DFT results

When AuLa2Pd2 (Cmmm, #65) is calculated with r2SCAN meta-GGA, the width of the hyperbolic frequency range is 0.00 eV and the average interband contribution to Im(ε) in the 800–2500 nm range is 26. When Ge2LuMn2 (I4/mmm, #139) is calculated with r2SCAN meta-GGA, the elastic constant C11 is 128 GPa, the elastic constant C12 is 52.1 GPa, the elastic constant C13 is 51.9 GPa, the elastic constant C33 is 180 GPa, the elastic constant C44 is 59.2 GPa and the elastic constant C66 is 56.6 GPa. When Sr2AgAuBi2 (P3m1) is calculated with r²SCAN+rVV10, the mean Bader charge on strontium atoms is 1.43 e, the mean Bader charge on silver atoms is -0.42 e, the mean Bader charge on gold atoms is -0.89 e and the mean Bader charge on bismuth atoms is -0.78 e. When AuHfMoTi (P4mm, #99) is calculated with r2SCAN meta-GGA, the average interband contribution to Im(ε) in the 800–2500 nm range is 31. When B2RuV2 (Cmmm, #65) is calculated with r2SCAN meta-GGA (remark: metallic, and in good metals electrons carry most of the heat), the Pugh ratio (K/G) is 1.39, the longitudinal sound velocity is 8.74 km/s, the transverse sound velocity is 5.30 km/s, the mean sound speed is 5.86 km/s, the θ_Debye is 811 K and the minimal lattice thermal conductivity (k_min) is 2.3 W/(m K). When Au2ScZr (Pm, #6) is calculated with r2SCAN meta-GGA, the enthalpy of formation is -0.72 eV atom⁻¹. We ran r2SCAN meta-GGA on BaH6K4 (Cmcm, #63) and found that its DOS effective mass m_d* of the conduction band is 0.75 m₀, its effective DOS N_c (T = 300 K) is 1.6e+19 cm^-3, its ΔE to next CB is 0.00 eV, its m_h is 4.7 m₀, its DOS effective mass m*_DOS (holes) is 10 m₀ and its hole effective density of states (Nv) at 300 K is 8.4e+20 cm^-3. We ran r2SCAN meta-GGA on Ca4InSi3 (Pmm2) and found that its elastic constant C11 is 108 GPa, its elastic constant C12 is 25.9 GPa, its elastic constant C13 is 26.4 GPa, its elastic constant C22 is 94.6 GPa, its elastic constant C23 is 22.4 GPa and its elastic constant C33 is 100 GPa.